With sX-LDA, we obtain for Hf3Zr2S4Se6 (Cm) a calculated energy band gap of 0.90 eV.
Calculations on SrNbNO2 (#99) with DFT (r2SCAN) yield a unit cell dimension a of 3.934 Å and a c of 4.537 Å.
With DFT (PBEsol), we obtain for YFeSi (#129) a formation energy from the elements of -0.70 eV/atom.
With hybrid DFT (HSE06), we obtain for a (110)-oriented Hf2PdCu surface (#123) (9.2 Å thin film) an electron work function of 4.09 eV.